Q: What does LAK on r²SCAN geometries give for an O atom (bonded to 1 Ga and 2 Zn; 3.01 Å from the defect) at an O vacancy holding one H (charge -1; as H on metal; the missing O was bonded to 1 Ga and 2 Zn; nearest metals Ga at 1.8 Å, Zn at 2.1 Å, In at 2.5 Å, Zn at 3.0 Å and Zn at 3.4 Å) in amorphous InGaZnO4 (remark: such values missed their lab check; a learned potential made the glass; metals trap two of the electrons, and in HSE06 such forms are almost never as stable as charge +1; includes a lasting rearrangement of the glass; the sign means little, as η is near 1)?
A: The C_Q (e²qQ/h) of ¹⁷O is -3.28 MHz.

Task: estimate the HSE06 on r²SCAN geometries result for an O atom (bonded to 4 Zn; 3.67 Å from the defect) at interstitial H (charge -1; as a hydroxyl; nearest metals Zn at 2.4 Å, In at 2.5 Å, Zn at 2.6 Å, In at 2.6 Å and Zn at 2.8 Å) in indium zinc oxide (amorphous, 1 In per 3 Zn) (remark: such values missed their lab check; a learned potential made the glass; metals trap two of the electrons, and in HSE06 such forms are almost never as stable as charge +1; includes a lasting rearrangement of the glass).
Answer: C_Q (e²qQ/h) of ¹⁷O -2.74 MHz

Q: What does ωB97M-V/SMD//B3LYP-D4 give for B–O bond scission via acidic hydrolysis with H3O⁺(aq) in the B(OH)F–OSi(OH)3 cluster model of borosilicate glass (3 extra explicit H2O, [etchant] = 1 M, associative pathway) (remark: this method missed its lab check; probably too high, as the hydronium must stay beside the bond)?
A: The relative Gibbs energy of the pre-reactive complex (25 °C, separated reactants as zero) is 27.7 kJ/mol, the free energy of the B–O bond-forming transition state TS1 relative to the isolated reactants at 25 °C is 46.5 kJ/mol, the free energy of intermediate 1 (adduct) at 25 °C with respect to the separated reactants is 31.3 kJ/mol, the free energy of the second transition state (2 hydrogen transfers) with respect to the isolated reactants at 25 °C is 51.1 kJ/mol, the Gibbs free energy change from the separated reactants to the second intermediate, an adduct, at 25 °C is 48.3 kJ/mol and the Gibbs free energy of TS3 (B-O bond cleavage) relative to the separated reactants at 25 °C is 58.6 kJ/mol.

Task: estimate the DFT (PBEsol) result for the Σ21 (541)[-111] symmetric tilt grain boundary in CsCl-type RhAl (remark: not checked against measurements).
Answer: work of separation of the interface 3.06 J m⁻²

Task: estimate the HSE06 on r²SCAN+rVV10 geometries result for a free-standing (100) film of 6 cation layers cut from monoclinic (P21/c) ZrO2 (with 3 H2O taken up on each face per 28 Å² cell) (remark: not checked against measurements; some molecules are loosely bound and turn easily; sensitive to the arrangement of H; the k-mesh can miss a band edge).
Answer: bulk-referenced electron affinity (average of the two surfaces) 2.11 eV

Q: What does LAK on r²SCAN geometries give for an O atom (bonded to 2 In and 2 Zn; 3.27 Å from the defect) at an O vacancy holding one H (charge -1; as H on metal; the missing O was bonded to 3 In and 1 Zn; nearest metals Zn at 1.9 Å, In at 2.2 Å, In at 2.2 Å, In at 2.8 Å and Zn at 3.5 Å) in amorphous phase of In-Ga-Zn-O with 2:1:1 cation stoichiometry (remark: such values missed their lab check; a learned potential made the glass; it may ionize in a larger cell; metals trap two of the electrons, and in HSE06 such forms are almost never as stable as charge +1)?
A: The C_Q (e²qQ/h) of ¹⁷O is -2.03 MHz.

Q: What does r2SCAN meta-GGA give for an O atom (bonded to 2 Hf at 2.03 to 2.29 Å and 1 Zr at 2.07 Å; 4.4 Å into the orthorhombic Hf0.5Zr0.5O2 from the electrode's outer plane that the polarization points away from) in a stack of W(001)/Hf0.5Zr0.5O2/W(001) heterostructure with Hf0.5Zr0.5O2 in the orthorhombic phase (remark: one small model of the interface)?
A: The oxygen net charge from Bader partitioning of the ground-state density is -1.34 e and the change in the atom's electron count on creating its core hole, for bands within about 1 eV of the Fermi level is 0.00.

Q: What does PBEsol on HSE06 geometries give for the complex formed by a Ga-site vacancy and a substitutional Ge impurity at the Ga site in GaN (charge +1, spin 3/2, about C1 symmetry, nucleus: N with 3 Ga at 1.93 to 1.94 Å, with the most spin) (remark: the ground state is unsure)?
A: The isotropic part of the nitrogen-14 hyperfine tensor is 7.94 MHz, the nitrogen-14 anisotropic hyperfine parameter (A∥ − a)/2 is 10.4 MHz, the ¹⁴N nuclear quadrupole coupling constant is 2.90 MHz and the N↑ − N↓ in the atom's Voronoi cell is 0.704 electrons.

Q: What does rev-vdW-DF2 give for the H-transfer step from adsorbed CH3CH2OH to the Mo(110) surface, CH3CH2OH* → CH3CH2O* + H* (remark: not checked against measurements)?
A: The energy change of the surface reaction, each species adsorbed on its own is -1.61 eV.

Task: estimate the r²SCAN+rVV10 result for gadolinium–scandium co-doped tetragonal ZrO2 (P42/nmc), on 6.25% and 6.25% of cation sites respectively, with 3.12% of O sites vacant as compensation (cell and ions relaxed to zero stress, single Zr28Gd2Sc2O62 SQS cell).
Answer: cell volume normalised by the number of cation sites 33.65 Å³

Q: What does rev-vdW-DF2 give for the band of the bend of OH bonded to Si (mixed with the motion of the slab's own bonds; the 2nd highest in wavenumber of 3 such; one mode per cell) at the reacting site before the step Hf-O-H* + HfCl4 → Hf-O-HfCl3* + HCl (earlier: HfCl4 binds at O-H and loses Cl as HCl, then H2O replaces the grafted group's Cl with OH, releasing HCl (three times)) on α-cristobalite SiO2(101) with 4.9 single silanols per nm² (1.6 nm² cell) (remark: such values missed their lab check in r2SCAN+rVV10)?
A: The harmonic vibrational frequency is 977 cm-1.

Q: What does r²SCAN-D4//ωB97X-D3(BJ) give for the gas-phase dissociative electron attachment e⁻ + Al(SiMe3)Cl2 → Al(SiMe3)Cl⁻ + Cl (remark: not checked against measurements)?
A: The Eth (thermochemical, 0 K) is 3.61 eV.